Simulation summary

Task: estimate the r2SCAN+rVV10 result for Pnma GeSe(001) on Pnma YScO3(100).
Answer: work of separation W_sep 0.54 J/m^2, shortest interfacial contact distance 1.93 Å and interface dipole 0.89 eV

Task: estimate the r²SCAN result for InGaAs₂(001) contacted by TiIr₃.
Answer: interface energy per unit area 1.16 J/m^2

Q: What does r²SCAN give for AlGaAs₂(001) contacted by Cr₃Ge?
A: The interface energy per unit area is 1.82 J/m^2.

Q: What does r2SCAN+rVV10 give for the SrHfO₃(010)/Ir(100) interface (remark: this method missed its lab check)?
A: The cross-plane DC dielectric constant of the film is 28.6.

Task: estimate the r2SCAN+rVV10 with HSE06 band edges result for Fd-3m MgRh2O4(100) on Pbam PbZrO3(001).
Answer: VBO (MgRh₂O₄ relative to PbZrO₃) -0.71 eV and CBO (MgRh₂O₄ relative to PbZrO₃) -1.13 eV

Q: What does r2SCAN+rVV10 give for P-62m Pd2Si(10-10) on P6422 TaSi2(10-10)?
A: The work of separation W_sep is 3.34 J/m^2, the shortest interfacial contact distance is 2.29 Å and the Φ(Pd₂Si) − Φ(TaSi₂) is 0.95 eV.

Q: What does r2SCAN+rVV10 give for Pm-3m PrMg(100) on Cmcm VB(001)?
A: The work of separation W_sep is 2.98 J/m^2, the shortest interfacial contact distance is 2.51 Å and the Φ(PrMg) − Φ(VB) is -1.48 eV.

Q: What does HSE06 + spin-orbit coupling give for the interface of InGaAs (In fraction 0.625) with In₀.₉₃₇₅Al₀.₀₆₂₅As₀.₇₅P₀.₂₅, (001) orientation, at the in-plane lattice constant of InP?
A: The CBO (In₀.₉₃₇₅Al₀.₀₆₂₅As₀.₇₅P₀.₂₅ relative to In₀.₆₂₅Ga₀.₃₇₅As) is 0.106 eV, the VBO (In₀.₆₂₅Ga₀.₃₇₅As relative to In₀.₉₃₇₅Al₀.₀₆₂₅As₀.₇₅P₀.₂₅) is 0.064 eV, the computed bandgap of In₀.₆₂₅Ga₀.₃₇₅As is 0.536 eV and the computed bandgap of In₀.₉₃₇₅Al₀.₀₆₂₅As₀.₇₅P₀.₂₅ is 0.706 eV.